Calculated properties

## RbPdPb [P21/m]
phonons alone in r²SCAN, at 300 K results
mean free path of electrons at 300 K in r2SCAN: 7.4 nm

## NaAuTe [Pnma]
HSE06 with spin-orbit coupling results
calculated band gap: 1.9 eV

## S3O8 [P1], gap: HSE06, wavelength: 589, thickness: 500
r²SCAN+rVV10 with independent particles and HSE06's gap, where absorption reaches 1 per μm results
remark: by direct transitions alone, 0.17 eV above the indirect gap
photon energy at which absorption reaches 1 per μm: 6.55 eV

## LiBiO3 (lithium bismuthate) [R3c]
r²SCAN results
density: 7.58 g/cm³
energy above competing phases: 9 meV/atom
cohesive energy: 3.81 eV/atom

## Na2Li4Br3Cl3 [P3m1]
r²SCAN results
largest coupling of a longitudinal thickness vibration: 5.5 %
largest longitudinal piezoelectric strain coefficient: 16.1 pC/N
largest longitudinal piezoelectric stress coefficient: 0.30 C/m²
largest transverse coefficient e31,f of a clamped film: 0.33 C/m²
largest longitudinal piezoelectric voltage coefficient: 303.5 mV m/N
largest harvesting figure e31,f²/ε: 2.1 GPa

## Hg2AuNbF6 [P-31m]
vdW-DF3-opt2 results
net moment: 0.0 μB/atom

## perovskite strontium cerate
r²SCAN results
calculated band gap: 2.6 eV

## CsScO2 [R3m]
r²SCAN results
energy of formation: -2.8 eV/atom